Calculated properties

compound; method; closest C(ads)–Ru(surf) contact [Å]; closest O(ads)–Ru(surf) contact [Å]; longest carbon-carbon bond length in the adsorbate [Å]; longest carbon-hydrogen bond length in the adsorbate [Å]; intra-adsorbate C–O bond length [Å]
adsorbed CCHCH₂CO on Ru(0001); rev-vdW-DF2; 1.97; 2.08; 1.53; 1.11; 1.30